First-principles data

compound & case & method & remark & E_HOMO of the slab's top half (vs. vacuum level) [eV] & lowest unoccupied eigenvalue of the upper half of the slab, aligned to the vacuum level [eV] \\
\hline
initially bare α-Al2O3(1-102), after adsorbing 1.6 HF per nm² & 1.22 nm² cell & HSE06//r²SCAN+rVV10 & - & -7.94 & -1.89 \\
Ge(100)-(2×1):H,OH (one OH and one H per dimer, every OH on the same side of the row) after substituting Cl for 1.6 OH per nm² & 1.28 nm^2 surface supercell & HSE06//r²SCAN+rVV10 & r2SCAN+rVV10 missed its lab check on level shifts & -5.85 & -4.10 \\